Computed values

At the PBE+D3 level, a neutral C-on-Si antisite defect in SnSi₂C₃ in #44 (30-atom cell) shows a calculated widest DOS gap near the Fermi level E_F of 1.004 eV and a calculated energy gap between occupied and unoccupied states of 1.004 eV.

At the PBEsol+D3(BJ) level, the (110) surface plane of fluorite-type barium dichloride (15.5 Å film) shows a surface energy per unit area of 0.48 J/m2.

According to r²SCAN+SOC, a neutral S-on-Mo antisite defect in MoReS₂Te₂ in #44 (24-atom cell, from the pure elements) (remark: doubtful: it includes the strain energy of another functional's geometry) has a formation enthalpy of 3.41 eV.

At the LAK level, Bi substituting for Ge (site 2 of 2) in ZrGe3O8 in Immm (1 in 6) (remark: doubtful) shows a total spin moment per cell of 0.250 Bohr magnetons and a largest local spin magnetic moment μ_spin of 0.047 Bohr magnetons.